Computed values

With r²SCAN+rVV10, we obtain for BaTaO2F3 (space group No. 4) a mean atomic volume of 15 Å³ per atom.

With r²SCAN+rVV10, we obtain for Li2ScInBr6 (space group No. 12) a mean atomic volume of 27 Å³ per atom.

Calculations on Li2BaPbF6 (space group No. 225) with HSE06 with spin-orbit coupling yield a minimum direct gap minus fundamental gap from HSE06 with spin-orbit coupling of 0.00 eV and a SOC-induced band gap narrowing (HSE06) of 0.78 eV.

With DFT (PBE), we obtain for Li2Cu2HfS4 (space group No. 16) an E_f of -1.0 eV/atom.

With DFT (r2SCAN), we obtain for RuSbAs (space group No. 14) a magnetic moment per atom of 0.0 μB per atom.

With rev-vdW-DF2, we obtain for NaNbOCl4 (space group No. 1) a calculated bandgap energy of 2.5 eV.

Calculations on CeRu3Al2 (space group No. 191) with DFT (PBE) yield an E_f of -0.4 eV/atom.

Calculations on CaPt2AuSi (space group No. 129) with DFT (r2SCAN) yield a volumetric mass density of 11.80 g/cm³, a cohesive energy Ec of 5.14 eV/atom and an electronic density of states at the Fermi level N(EF) of 0.37 per eV per atom.

Calculations on rhabdophane-type CePO4 with r²SCAN+U yield an E_f of -3.3 eV/atom. In experiments on CePO4 (monoclinic, P21/c), the formation enthalpy is -1939 kJ/mol.

With DFT (r2SCAN), we obtain for Y2MgCu2 (space group No. 127) a magnetic moment per atom of 0.0 μB per atom.

With r²SCAN+rVV10, we obtain for HfNBr (space group No. 59) a volumetric mass density of 7.18 g/cm³, an energy relative to the most stable decomposition products of 22 meV per atom and a cohesive energy Ec of 6.25 eV/atom.

With DFT (r2SCAN), we obtain for NaBC (space group No. 187) an ε∞ (r2SCAN) of 7.76.